β-Si3N4(10-10) termination carrying 4.5 NH2 + 4.5 NH per nm², O atom (in CHO2; bonded to C; accepting an H bond from N) of the adsorbed product of the step NH2* + HCOOH → O2CH* + NH3, surface concentration Γ = 0.76 nm⁻²
functional: r2SCAN ΔSCF on r2SCAN+rVV10 geometries
remark: its lab check passed, but had no case like this; the product may have lower forms; less sure, as electrons probably drifted into a level that the hole pulls down
O 1s core ionization energy (relative to the vacuum level of the surface with no adsorbate, calibrated using one experimental peak): 536.60 eV

α-cristobalite SiO2(101) with 4.9 single silanols per nm², O atom (in ClHO2V; bonded to H and V; accepting an H bond from O, donating an H bond to O) of the adsorbed product of the step O-VOCl2* + H2O → O-VOCl(OH)* + HCl (earlier: VOCl3 binds at O-H and loses Cl as HCl), coverage 0.61 per nm²
functional: PBEsol ΔSCF on r2SCAN+rVV10 geometries
remark: its lab check passed, but had no case like this; the product may have lower forms
O 1s core ionization energy (relative to the vacuum level of the surface with no adsorbate, calibrated using one experimental peak): 537.77 eV
binding energy offset of the oxygen 1s photoemission peak from the substrate's own peak: -0.17 eV

hydroxylated monoclinic HfO2(-111), with 2.3 terminal OH and 2.3 bridging OH per nm², surface O atom (bonded to 3 Hf, and to Ga of the adsorbate; 1.7 Å below the adsorbate-free surface's top heavy atom) beside the adsorbed product of the step O-H* + O-Ga(OH)2* → (O)2Ga(OH)* + H2O (earlier: GaMe3 binds at O-H and loses Me as CH4, then H2O replaces the grafted group's Me with OH, releasing CH4 (twice)), coverage 0.76 per nm²
functional: PBEsol ΔSCF on r2SCAN+rVV10 geometries
remark: its lab check passed, but had no case like this; the product may have lower forms
O 1s core ionization energy (relative to the vacuum level of the surface with no adsorbate, calibrated using one experimental peak): 535.31 eV
binding energy offset of the oxygen 1s photoemission peak from the substrate's own peak: -0.04 eV

chlorinated α-Al2O3(0001) surface holding 5.1 bridging OH and 5.1 terminal Cl per nm², surface O atom (bonded to 3 Al, and to Al of the adsorbate; 2.6 Å below the adsorbate-free surface's top heavy atom; one of 2 alike) beside the adsorbed product of the step O-H* + AlMe2(OiPr) → O-AlMe(OiPr)* + CH4, surface concentration Γ = 0.73 nm⁻²
functional: PBEsol ΔSCF on r2SCAN+rVV10 geometries
remark: its lab check passed, but had no case like this; the product may have lower forms
O 1s core ionization energy (relative to the vacuum level of the surface with no adsorbate, calibrated using one experimental peak): 538.65 eV
binding energy offset of the oxygen 1s photoemission peak from the substrate's own peak: 0.60 eV

hydroxylated β-Ga2O3(010) at a terminal OH coverage of 5.8 nm⁻² and a bridging OH coverage of 5.8 nm⁻², surface O atom (bonded to 2 Ga, and to Zr of the adsorbate; 1.6 Å below the adsorbate-free surface's top heavy atom) beside the adsorbed product of the step O-H* + ZrCp(NMe2)3 → O-Zr(C5H5)(NMe2)2* + HNMe2, surface concentration Γ = 0.73 nm⁻²
functional: PBEsol ΔSCF on r2SCAN+rVV10 geometries
remark: its lab check passed, but had no case like this; the product may have lower forms
O 1s core ionization energy (relative to the vacuum level of the surface with no adsorbate, calibrated using one experimental peak): 535.13 eV
binding energy offset of the oxygen 1s photoemission peak from the substrate's own peak: -0.64 eV

surface-hydroxylated m-ZrO2(001) (7.5 OH_br/nm²), surface O atom (bonded to H and 2 Zr, and to Zr of the adsorbate; level with the adsorbate-free surface's top heavy atom) beside the adsorbed product of the step O-H* + Zr(NEtMe)4 → O-Zr(NEtMe)3* + HNEtMe, surface concentration Γ = 0.93 nm⁻²
functional: r2SCAN ΔSCF on r2SCAN+rVV10 geometries
remark: its lab check passed, but had no case like this; the product may have lower forms
O 1s core ionization energy (relative to the vacuum level of the surface with no adsorbate, calibrated using one experimental peak): 536.86 eV
binding energy offset of the oxygen 1s photoemission peak from the substrate's own peak: 1.84 eV
O 1s CLS in the initial-state approximation, relative to the substrate peak: 0.86 eV
O 1s core-level shift from the substrate line (final-state part only): 0.98 eV

hydroxylated anatase TiO2(001), with 4.7 terminal OH per nm², O atom (in C6H18N3O3Ti; bonded to H and O; donating an H bond to O) of the adsorbed product of the step O-Ti(NMe2)3* + O3 → O-Ti(NMe2)2(NMeCH2-OOOH)* (earlier: Ti(NMe2)4 binds at O-H and loses NMe2 as HNMe2), coverage 0.78 per nm²
functional: r2SCAN ΔSCF on r2SCAN+rVV10 geometries
remark: its lab check passed, but had no case like this; the real surface's full reconstruction is left out; the product may have lower forms; less sure, as electrons probably drifted into a level that the hole pulls down
O 1s core ionization energy (relative to the vacuum level of the surface with no adsorbate, calibrated using one experimental peak): 539.01 eV
binding energy offset of the oxygen 1s photoemission peak from the substrate's own peak: 3.35 eV
O 1s core-level shift from the substrate line (final-state part only): 1.63 eV

adsorbate-free Cu(100), O atom (bonded to H and C, and to Cu of the surface; donating an H bond to O) of intact adsorbed acetylacetone (enol), surface concentration Γ = 0.99 nm⁻²
functional: PBEsol ΔSCF on r2SCAN+rVV10 geometries
remark: its lab check passed, but had no case like this
BE(O 1s) relative to the Fermi edge with single-line experimental calibration: 532.22 eV

non-crystalline InGaZnO4 carrying 6.9 OH per nm² of surface, surface O atom (bonded to 2 Zn, and to B of the adsorbate; 0.1 Å below the adsorbate-free surface's top heavy atom) beside the adsorbed product of the step O-H* + O-BCl2* → (O)2BCl* + HCl (earlier: BCl3 binds at O-H and loses Cl as HCl), surface concentration Γ = 0.86 nm⁻²
functional: HSE06 ΔSCF on r2SCAN+rVV10 geometries
remark: its lab check passed, but had no case like this; one small patch, and a learned potential made the glass; the surface is metastable, as it has a lower form; the product may have lower forms
O 1s core ionization energy (relative to the vacuum level of the surface with no adsorbate, calibrated using one experimental peak): 535.85 eV
binding energy offset of the oxygen 1s photoemission peak from the substrate's own peak: 1.31 eV

adsorbate-free Ge(100) with buckled Ge-Ge dimers in a p(2×2) arrangement, O atom (bonded to C, and to Ge of the surface) of intact adsorbed acetone, surface concentration Γ = 0.78 nm⁻²
functional: r2SCAN ΔSCF on r2SCAN+rVV10 geometries
O 1s core ionization energy (relative to the vacuum level of the surface with no adsorbate, calibrated using one experimental peak): 535.11 eV

bare (100) face of MgO, surface O atom (bonded to 5 Mg, and to Cl of the adsorbate; 0.2 Å above the adsorbate-free surface's top heavy atom) beside intact adsorbed ClF3, surface concentration Γ = 0.71 nm⁻²
functional: PBEsol ΔSCF on r2SCAN+rVV10 geometries
remark: its lab check passed, but had no case like this; at best metastable, as a reacted form is lower; less sure, as electrons probably drifted into a level that the hole pulls down
O 1s core ionization energy (relative to the vacuum level of the surface with no adsorbate, calibrated using one experimental peak): 535.30 eV
binding energy offset of the oxygen 1s photoemission peak from the substrate's own peak: 1.26 eV

adsorbate-free Mo(110), O atom (bonded to C and Hf, and to Mo of the surface) of intact adsorbed Hf(MeCp)2Me(OMe), surface concentration Γ = 0.65 nm⁻²
functional: PBEsol ΔSCF on r2SCAN+rVV10 geometries
remark: its lab check passed, but had no case like this; partly dissociated, with a bond stretched by over 18%; at best metastable, as a reacted form is lower
BE(O 1s) relative to the Fermi edge with single-line experimental calibration: 532.25 eV

fluorinated wurtzite ZnO(10-10) with 11.9 F per nm², surface O atom (bonded to 3 Zn; 2.7 Å below the adsorbate-free surface's top heavy atom) beside intact adsorbed aniline, surface concentration Γ = 0.75 nm⁻²
functional: r2SCAN ΔSCF on r2SCAN+rVV10 geometries
remark: its lab check passed, but had no case like this; the surface is metastable, as it has a lower form; a bond of the surface opens
O 1s core ionization energy (relative to the vacuum level of the surface with no adsorbate, calibrated using one experimental peak): 536.60 eV
binding energy offset of the oxygen 1s photoemission peak from the substrate's own peak: -0.57 eV
O 1s CLS in the initial-state approximation, relative to the substrate peak: -0.82 eV
O 1s core-level shift from the substrate line (final-state part only): 0.25 eV

Mo(110)/a-SiO2/Mo(110) MIM structure with 1.8 added oxygen atoms per nm², O atom (bonded to 2 Si at 1.62 Å and 1 La at 2.91 Å; bonded to the added La; 3.8 Å into the amorphous SiO2 from the electrode's outer plane) at La on Mo's site (1.6 Å into the amorphous SiO2 from the electrode's outer plane) in a stack
functional: PBEsol ΔSCF on r2SCAN geometries
remark: atoms' shifts narrowly missed their lab check; one small model of the interface; the stack has a lower, rebuilt form; includes a wider rearrangement of the stack; atoms move off their sites; the oxide's binding energies are probably too high
O 1s XPS peak position in binding energy (EF = 0, calibrated to one measured peak): 533.02 eV

bare W(110), O atom (bonded to O) of intact adsorbed O2, coverage 0.88 per nm²
functional: r2SCAN ΔSCF on r2SCAN+rVV10 geometries
remark: its lab check passed, but had no case like this; at best metastable, as a reacted form is lower
BE(O 1s) relative to the Fermi edge with single-line experimental calibration: 530.14 eV

hydroxylated cubic bixbyite In2O3(111) (3.4 bridging OH/nm²), surface O atom (bonded to In, and to Ti of the adsorbate; 0.6 Å above the adsorbate-free surface's top heavy atom) beside the adsorbed product of the step O-H* + Ti(OiPr)4 → O-Ti(OiPr)3* + iPrOH, surface concentration Γ = 0.56 nm⁻²
functional: HSE06 ΔSCF on r2SCAN+rVV10 geometries
remark: its lab check passed, but had no case like this; the product may have lower forms
O 1s core ionization energy (relative to the vacuum level of the surface with no adsorbate, calibrated using one experimental peak): 534.45 eV
binding energy offset of the oxygen 1s photoemission peak from the substrate's own peak: 0.62 eV

O-precovered Ru(0001) (0.25 ML, hcp sites, 2×2), surface O atom (bonded to Ru, and to C of the adsorbate; 0.8 Å above the adsorbate-free surface's top heavy atom) beside reacted dicobalt hexacarbonyl tert-butylacetylene (split into C12H9Co2O6 (on O and Ru) and H (on Ru)), surface concentration Γ = 0.57 nm⁻²
functional: r2SCAN ΔSCF on r2SCAN+rVV10 geometries
remark: its lab check passed, but had no case like this; other products may be lower
BE(O 1s) relative to the Fermi edge with single-line experimental calibration: 530.60 eV

bare (10-10) face of GaN, O atom (bonded to C, and to Ga of the surface) of intact adsorbed CoCp(CO)2, surface concentration Γ = 1.01 nm⁻²
functional: r2SCAN ΔSCF on r2SCAN+rVV10 geometries
remark: its lab check passed, but had no case like this
O 1s core ionization energy (relative to the vacuum level of the surface with no adsorbate, calibrated using one experimental peak): 536.79 eV